free-standing Hf0.5Zr0.5O2 slab (parent phase: monoclinic P21/c, orientation: (001), cation layers: 6), planes occupied alternately by Hf and Zr, each termination modified by 1 × (2 N instead of 3 O) in a 27 Å² cell; PBEsol on r2SCAN+rVV10 geometries (remark: not checked against measurements); surface energy (mean of both faces, relative to the crystal and free NH3 and H2O at 0 K) 4.65 J/m2; energy relative to the bulk monoclinic (P21/c) phase and free NH3 and H2O at 0 K 1286.3 meV per cation; energy of the crystal that it was cut from relative to the bulk monoclinic (P21/c) phase 0.1 meV per cation; energy change from the bare film (per 3 O replaced by 2 N, taking up NH3 and giving off H2O, negative if favorable) 5.028 eV; magnitude of the difference between its faces' vacuum levels 0.04 eV
a free-standing (100) film of 3 cation layers cut from antipolar orthorhombic (Pbca) ZrO2, indexed on a 10.1 × 5.3 × 5.1 Å cell, bare; LDA on r2SCAN+rVV10 geometries (remark: not checked against measurements; it may have no barrier to the lower form; only metastable); surface energy (mean of both faces) 2.27 J/m2; energy relative to the bulk monoclinic (P21/c) phase 1288.2 meV per cation; magnitude of the difference between its faces' vacuum levels 0.32 eV
free-standing HfO2 slab (parent phase: monoclinic P21/c, orientation: (100), cation layers: 6), each face losing 1 O per 27 Å² and gaining 2 Cl for every O lost; r2SCAN on r2SCAN+rVV10 geometries (remark: not checked against measurements); surface energy (mean of both faces, relative to the crystal and free HCl and H2O at 0 K) 1.16 J/m2; energy relative to the bulk monoclinic (P21/c) phase and free HCl and H2O at 0 K 328.3 meV per cation; energy change from the bare film (per O replaced by 2 Cl, taking up HCl and giving off H2O, negative if favorable) -1.366 eV; magnitude of the difference between its faces' vacuum levels 0.00 eV